formula, symmetry, system, method, remark, result
Ag2SbGaSe4, Ama2, -, DFT (PBEsol), doubtful: it relaxed to a cell whose proportions differ from the given one's by over 8%, ΔEf -0.17 eV/atom
C6F4I2, P2_1/c, at 1 GPa, HSE12, -, theoretical direct band gap 4.398 eV
wurtzite AlP, P63mc, -1.5% biaxial strain in the (0001) plane, GFN1-xTB (tight binding), -, strain energy 4.852 meV per atom; average of the two in-plane principal stresses (tension taken as positive) -2.487 GPa
K2TiWN4, I-4, -, r²SCAN+SOC, -, average volume per atom 17.4 Å³ per atom
YFeTl5, I4/mmm, -, MACE-MPA-0 (machine-learned potential), -, ΔEf 0.05 eV/atom
thortveitite-type scandium pyrogermanate, -, at 12 GPa, HSE06+BSE, -, median optical transition energy 8.685 eV
CdCoSe2, P-4m2, -, r²SCAN-L, not the ground state; doubtful: it includes the strain energy of another functional's geometry, ΔEf -0.20 eV/atom
Ti4FeRh, P4/mmm, -1.5% uniaxial strain along [110], hybrid DFT (HSE06), -, theoretical band gap 0.00 eV